Computed values

Calculations on RbAgY2F8 (P21/m) (2 + 2 superlattice) with HSE06@PBE yield a calculated band gap Eg of 4.89 eV. With DFT (r2SCAN), we obtain for InI (Cmcm) a calculated band gap Eg of 1.53 eV.